Q: What does r²SCAN+rVV10//rev-vdW-DF2 give for the reaction CHCHCHCHC* → CHCCHCHC* + H* on W(110) (remark: the same calculation in rev-vdW-DF2 missed its lab check)?
A: The activation energy from the adsorbed reactant is 0.26 eV.